Calculations on the (10-10) surface of wurtzite ZnSe (space group P63mc) (13.8 Å film) with HSE06@PBE yield an electron affinity of 3.7 eV. When ZnSe (F-43m) is measured, the electron affinity is 4.09 eV (approximate value).
With PBEsol+D3, we obtain for the (100) surface of In3AsSb2 (space group Imm2) (9.2 Å film) an electron affinity of 3.8 eV.